Simulation summary

crystal; symmetry; theory; result
Zn₂Pd₃TiH; P4/mmm; PBEsol; "logarithmic average phonon frequency ω_log 25.5 meV; London penetration depth λL in the clean limit 40 nm; clean-limit coherence length 4643 nm; λep⟨(ħω)²⟩ 991 meV²"
Ir₂BaC; P4/mmm; PBEsol; "logarithmic average phonon frequency ω_log 13.7 meV; London penetration depth λL in the clean limit 67 nm; clean-limit coherence length 455 nm; relative spread of the superconducting gap Δk across the Fermi surface 91 %; λep⟨(ħω)²⟩ 371 meV²"
PbPdRhSc; I-4m2; PBEsol; "logarithmic average phonon frequency ω_log 11.0 meV; λep⟨(ħω)²⟩ 70 meV²"
C15 Be₂Nb; -; PBEsol; "logarithmic average phonon frequency ω_log 27.1 meV; λep⟨(ħω)²⟩ 416 meV²"
Ru₂AcAs₂; I4/mmm; PBEsol; "logarithmic average phonon frequency ω_log 10.1 meV; London penetration depth λL in the clean limit 63 nm; clean-limit coherence length 106 nm; relative spread of the superconducting gap Δk across the Fermi surface 79 %; λep⟨(ħω)²⟩ 154 meV²"
YOs2; Fd-3m; PBEsol; "logarithmic average phonon frequency ω_log 11.1 meV; London penetration depth λL in the clean limit 66 nm; clean-limit coherence length 20 nm; relative spread of the superconducting gap Δk across the Fermi surface 50 %; λep⟨(ħω)²⟩ 177 meV²"
Zn₃Ru; P6₃/mmc; PBEsol; "logarithmic average phonon frequency ω_log 12.1 meV; London penetration depth λL in the clean limit 49 nm; clean-limit coherence length 3700 nm; λep⟨(ħω)²⟩ 81 meV²"
Hf₂SbTe; P-6m2; PBEsol; "logarithmic average phonon frequency ω_log 11.2 meV; London penetration depth λL in the clean limit 69 nm; clean-limit coherence length 470 nm; λep⟨(ħω)²⟩ 88 meV²"
titanium arsenide (TiAs); Fm-3m; PBEsol; "logarithmic average phonon frequency ω_log 15.8 meV; London penetration depth λL in the clean limit 51 nm; clean-limit coherence length 68 nm; relative spread of the superconducting gap Δk across the Fermi surface 89 %; λep⟨(ħω)²⟩ 254 meV²"
GaTlMg₂; Fm-3m; PBEsol; "logarithmic average phonon frequency ω_log 6.6 meV; London penetration depth λL in the clean limit 29 nm; clean-limit coherence length 458 nm; relative spread of the superconducting gap Δk across the Fermi surface 48 %; λep⟨(ħω)²⟩ 91 meV²; clean-limit depairing current density 26 MA/cm²"
LiPdBe2; Fm-3m; PBEsol; "logarithmic average phonon frequency ω_log 20.3 meV; London penetration depth λL in the clean limit 29 nm; clean-limit coherence length 234 nm; relative spread of the superconducting gap Δk across the Fermi surface 39 %; λep⟨(ħω)²⟩ 627 meV²"
Rh₆YLaH₂; Fm-3m; PBEsol; "logarithmic average phonon frequency ω_log 19.9 meV; London penetration depth λL in the clean limit 43 nm; clean-limit coherence length 961 nm; relative spread of the superconducting gap Δk across the Fermi surface 121 %; λep⟨(ħω)²⟩ 319 meV²"
Tl₂Sc₂C; P-3m1; PBEsol; "logarithmic average phonon frequency ω_log 16.5 meV; λep⟨(ħω)²⟩ 286 meV²"
SnAuCaLi; F-43m; PBEsol; "logarithmic average phonon frequency ω_log 9.7 meV; λep⟨(ħω)²⟩ 28 meV²"
LaBN; Cmcm; PBEsol; "logarithmic average phonon frequency ω_log 31.3 meV; London penetration depth λL in the clean limit 57 nm; clean-limit coherence length 90 nm; relative spread of the superconducting gap Δk across the Fermi surface 50 %; λep⟨(ħω)²⟩ 1231 meV²"
Ag₂Ba; P6/mmm; PBEsol; "logarithmic average phonon frequency ω_log 6.6 meV; λep⟨(ħω)²⟩ 16 meV²"
PdTa₅Hf₂; P4/mmm; PBEsol; "logarithmic average phonon frequency ω_log 12.8 meV; London penetration depth λL in the clean limit 48 nm; clean-limit coherence length 78 nm; relative spread of the superconducting gap Δk across the Fermi surface 46 %; λep⟨(ħω)²⟩ 150 meV²"
rock-salt zirconium nitride; -; PBEsol; "logarithmic average phonon frequency ω_log 32.3 meV; London penetration depth λL in the clean limit 29 nm; clean-limit coherence length 100 nm; relative spread of the superconducting gap Δk across the Fermi surface 43 %; λep⟨(ħω)²⟩ 1152 meV²"
tetragonal titanium hydride; -; PBEsol; "logarithmic average phonon frequency ω_log 19.8 meV; λep⟨(ħω)²⟩ 639 meV²"
YRhP; P63/mmc; PBEsol; "logarithmic average phonon frequency ω_log 14.0 meV; London penetration depth λL in the clean limit 53 nm; clean-limit coherence length 47 nm; relative spread of the superconducting gap Δk across the Fermi surface 27 %; λep⟨(ħω)²⟩ 263 meV²"
GaCu₂Zr₂; P4/mbm; PBEsol; "logarithmic average phonon frequency ω_log 14.5 meV; London penetration depth λL in the clean limit 85 nm; clean-limit coherence length 798 nm; λep⟨(ħω)²⟩ 117 meV²"
Au₂Ca; I4/mmm; PBEsol; "logarithmic average phonon frequency ω_log 6.7 meV; λep⟨(ħω)²⟩ 36 meV²"
Ga₂In₂Ba; I4/mmm; PBEsol; "logarithmic average phonon frequency ω_log 10.3 meV; λep⟨(ħω)²⟩ 41 meV²"
Cu₂Ba₂Se; R-3m; PBEsol; "logarithmic average phonon frequency ω_log 10.0 meV; λep⟨(ħω)²⟩ 37 meV²"
CsCl-type HgLi; -; PBEsol; "logarithmic average phonon frequency ω_log 8.0 meV; London penetration depth λL in the clean limit 29 nm; clean-limit coherence length 1214 nm; λep⟨(ħω)²⟩ 152 meV²"
Hf6RuSb2; P-62m; r²SCAN; "logarithmic average phonon frequency ω_log 9.4 meV; clean-limit London penetration depth (r2SCAN) 80 nm; ξ_clean (r²SCAN) 96 nm; superconducting gap variation over the Fermi surface (r2SCAN) 44 %; r2SCAN product λ⟨ω²⟩ of EPC constant and mean square phonon frequency 106 meV²"
CdZr₃; P4/mmm; PBEsol; "logarithmic average phonon frequency ω_log 13.2 meV; London penetration depth λL in the clean limit 58 nm; clean-limit coherence length 207 nm; relative spread of the superconducting gap Δk across the Fermi surface 54 %; λep⟨(ħω)²⟩ 133 meV²"
PtMgLiSi; F-43m; PBEsol; "logarithmic average phonon frequency ω_log 13.2 meV; London penetration depth λL in the clean limit 37 nm; clean-limit coherence length 788 nm; relative spread of the superconducting gap Δk across the Fermi surface 26 %; λep⟨(ħω)²⟩ 255 meV²"
Rh₂YLu; Fm-3m; PBEsol; "logarithmic average phonon frequency ω_log 10.4 meV; λep⟨(ħω)²⟩ 17 meV²"
Zr4CN3; Pm-3m; PBEsol; "logarithmic average phonon frequency ω_log 34.7 meV; London penetration depth λL in the clean limit 35 nm; clean-limit coherence length 207 nm; relative spread of the superconducting gap Δk across the Fermi surface 44 %; λep⟨(ħω)²⟩ 1065 meV²"
Pd₂LiH₂; P-3m1; PBEsol; "logarithmic average phonon frequency ω_log 32.0 meV; λep⟨(ħω)²⟩ 1439 meV²"
CuZrHf; Ima2; PBEsol; "logarithmic average phonon frequency ω_log 9.0 meV; London penetration depth λL in the clean limit 90 nm; clean-limit coherence length 9 nm; relative spread of the superconducting gap Δk across the Fermi surface 32 %; λep⟨(ħω)²⟩ 215 meV²"